crystal; symmetry; case; method; ΔE_f [eV/atom]; expt.
Cs₄LiInSn₃; Cc; -; r2SCAN; -0.38; -
LiZn₃Ti₂V₂N₈; P4̄; -; r2SCAN; -0.94; -
CaNiN; P4/mmm; -; r2SCAN; -0.73; -
anatase-type ZrO₂; I4₁/amd; non-spin-polarized; r2SCAN; -3.69; ZrO2 (monoclinic, P21/c): formation enthalpy -258.1 kcal/mol
Fe2PdS4; Cmm2; -; r²SCAN+rVV10; -0.45; -
GaTiSbO6; Pbcn; -; r²SCAN+rVV10; -2.35; -
(BF₃)(PF₃); P2₁; -; r²SCAN+rVV10; -2.76; -
PdCu2Bi; Pmmn; -; r²SCAN+rVV10; 0.00; -
BaY₂Mg₂C₃; P1̄; -; r2SCAN; -0.27; -
PbBi₂MgO₈; P4̄2₁m; -; r2SCAN; -1.27; -
Au₂Sc₂SnS₄; Cm; -; r²SCAN+rVV10; -1.29; -
SnSb₂Se₃S; Pnma; -; r²SCAN+rVV10; -0.33; -
Tl₂YTaO₇; Cmmm; non-spin-polarized; r2SCAN; -2.24; -
Pt3CTe; P-3m1; -; r²SCAN+rVV10; 0.00; -
Cu₃Fe₈GeO₁₆; P4̄m2; -; r²SCAN+U; -1.46; -
ZrAu₂AsP; P3m1; -; r²SCAN+rVV10; -0.39; -
GeSb₂Se₅; R3̄m; -; r²SCAN+rVV10; -0.12; -
V₄O₅; I4/m; -; r2SCAN; -2.50; -
ZrTi₂C; C2/m; -; r2SCAN; -0.45; -
Sc2IrO5; R-3m; -; r2SCAN; -2.51; -
NpN₂; Fm3̄m; -; r2SCAN; -1.14; -
CdIn₄I₄Br₂; P4/mnc; -; HSEsol; -0.62; -
TaSn; Pmma; -; r2SCAN; 0.04; -
PtTiSF6; P-1; -; r²SCAN+U+rVV10; -2.51; -
ScNbMn4; R3m; -; r²SCAN+rVV10; -0.04; -
Na15Sn4IO18F2; P2; -; r²SCAN+rVV10; -1.90; -
Ge₂SiO₆; P4₂/mnm; -; HSE06; -2.03; -
Zr₆SnSi₂; P4/mbm; -; r2SCAN; -0.70; -
InAlSnO₅; Cc; -; r²SCAN+rVV10; -2.29; -
Li2Nb3O3; C2/m; -; r2SCAN; -1.91; -
TiVSn; P63/mcm; -; r2SCAN; -0.20; -
TbSn₃Bi₅; P3m1; -; r²SCAN+rVV10; -0.18; -